GaSnO(BO<sub>3</sub>) [#26]
functional: r2SCAN+rVV10
formation energy ΔE<sub>cp</sub> relative to the most competing phases: 31 meV/atom

Tl<sub>2</sub>BiBr<sub>5</sub> [#62]
functional: HSE06
theoretical band-gap energy: 2.69 eV

SrNiSi<sub>2</sub> [#63]
functional: r²SCAN
spectral width of the hyperbolic region: 0.00 eV
metric chroma (C*): 5
color coordinate L*: 68
CIELAB a*: 5
b* component in CIE L*a*b* color space: 1
plasma energy (minimum over polarisation directions): 3.47 eV

Tl<sub>2</sub>SnF<sub>6</sub> [#164]
functional: r2SCAN+rVV10
maximum phonon frequency ω<sub>max</sub> at the Gamma point (no NAC): 558 1/cm
Raman shift of the strongest line from 120 to 400 cm⁻¹: 214 1/cm
absolute Raman efficiency of the dominant line in the 120–400 cm⁻¹ window: 24.6 10⁻⁹ per cm and steradian
total Raman dS/dΩ (non-LO modes, 120–400 cm⁻¹): 27.0 10⁻⁹ per cm and steradian
area fraction of the most intense Raman band in the 120–400 cm⁻¹ range among all bands above 50 cm⁻¹ (excluding longitudinal modes): 12 %

PbHgSiSe<sub>4</sub> [#82]
functional: PBE
magnetic moment: 0.00 Bohr magnetons per atom

SrLa2O4 [Pnma]
functional: r2SCAN, of the electrons alone, at long wavelengths
index of refraction: 2.044
birefringence Δn: 0.039

MgPd2Sn [Fm-3m]
functional: PBE
ρ: 8.59 g/cm^3
formation energy ΔE<sub>cp</sub> relative to the most competing phases: -44 meV/atom
atomisation energy per atom: 3.69 eV/atom
electronic density of states at the Fermi level N(E<sub>F</sub>): 0.36 per eV per atom

LiNbB<sub>4</sub> [#191]
functional: PBEsol, Reuss's bound at 300 K
Reuss-averaged bulk modulus at room temperature (PBEsol): 125 GPa

K<sub>2</sub>TeI<sub>2</sub>Cl<sub>4</sub> [#12]
functional: r2SCAN+rVV10
formation energy from the elements: -1.23 eV/atom

KScOF<sub>2</sub> [#123]
functional: Slack's formula on r2SCAN's elastic constants
lattice thermal conductivity estimated with the Slack equation at room temperature: 21.9 W/mK

Na<sub>2</sub>Mo<sub>3</sub>As<sub>3</sub> [#187]
functional: a learned potential, quasi-harmonic to first order, on a structure that the potential relaxed and DFT didn't
α<sub>L</sub> (directional avg., 300 K, ML potential): 20.5 10⁻⁶/K
thermodynamic Grüneisen parameter at room temperature computed with a machine-learned interatomic potential: 1.15
(∂P/∂T)_V at room temperature from a machine-learned interatomic potential: 2.17 MPa/K
a-axis CTE at room temperature (MLIP): 22.4 10⁻⁶/K
b-axis CTE at room temperature (ML potential): 22.4 10⁻⁶/K
thermal expansion coefficient along the c axis at room temperature from a machine-learned potential: 16.9 10⁻⁶/K

HfWAs<sub>4</sub> [#8]
functional: r2SCAN+rVV10
formation energy from the elements: -0.48 eV/atom